DFT results

rhombohedral Sc4MgPdCu2 in R-3m, rhombohedral by DFT (r2SCAN) -> Im ε_inter at ħω = 0.5 eV 76, Im ε_inter at ħω = 0.75 eV 44, Im ε_inter at ħω = 1 eV 22, Im ε_inter at ħω = 1.25 eV 15, Im ε_inter at ħω = 1.5 eV 12, Im ε_inter at ħω = 2 eV 11
Sr2RhPdAl4 in Amm2 by DFT (r2SCAN) -> average atomic basin volume of strontium from Bader analysis 20.6 Å^3, average atomic basin volume of rhodium from Bader analysis 36.7 Å^3, average atomic basin volume of palladium from Bader analysis 34.3 Å^3, average atomic basin volume of aluminum from Bader analysis 16.6 Å^3
BaAg2GeTeS3 in P1 by r²SCAN+rVV10 -> energy above the convex hull 50 meV/atom, cohesive energy 3.87 eV per atom, crystal density 5.31 g/cm3, ΔE_f with SOC -0.822 eV per atom
orthorhombic Gd2HfS5 in Pnma, orthorhombic by DFT (r2SCAN) -> d_NN(Hf–S) 2.52 Å, d_NN(Gd–S) 2.83 Å